Ge3SiO8 [Immm], neutral missing O atom (site 3 of 3), 36-atom supercell
functional: DFT-PBE
average outward breathing displacement of the defect's nearest neighbours: -0.069 Å
largest displacement magnitude among host-lattice atoms: 0.106 Å

YRu2Si2 [I4/mmm], neutral Y-on-Ru antisite defect, 25-atom supercell
functional: DFT-r2SCAN
average outward breathing displacement of the defect's nearest neighbours: 0.276 Å
largest displacement magnitude among host-lattice atoms: 0.278 Å

K4Li2AsP [Amm2], neutral missing Li atom, (001) biaxial strain ε = -3% (indexed on the ordered crystal's axes), 32 atoms per cell
functional: DFT-PBE
average outward breathing displacement of the defect's nearest neighbours: 0.195 Å
largest displacement magnitude among host-lattice atoms: 0.237 Å

PtCu3Al6 [P3m1], neutral Cu vacancy (site 2 of 3), 30-atom cell
functional: DFT-r2SCAN
average outward breathing displacement of the defect's nearest neighbours: -0.044 Å
largest displacement magnitude among host-lattice atoms: 0.110 Å

VNbSe4 [P-6m2], neutral Se vacancy (next to 3 V), 24-atom cell
functional: PBE+D3(BJ)
average outward breathing displacement of the defect's nearest neighbours: 0.273 Å
largest displacement magnitude among host-lattice atoms: 0.710 Å

GaScN2 [P-4m2], neutral missing N atom, 32-atom supercell
functional: DFT-PBE
average outward breathing displacement of the defect's nearest neighbours: -0.055 Å
largest displacement magnitude among host-lattice atoms: 0.134 Å

Cs2SnCl6 [Fm-3m], neutral Cl vacancy, 36-atom cell
functional: DFT (LDA)
average outward breathing displacement of the defect's nearest neighbours: 0.078 Å
largest displacement magnitude among host-lattice atoms: 0.123 Å

GaAlPSb [R3m], neutral Ga-on-P antisite, 28-atom cell
functional: DFT-PBE
average outward breathing displacement of the defect's nearest neighbours: 0.043 Å
largest displacement magnitude among host-lattice atoms: 0.109 Å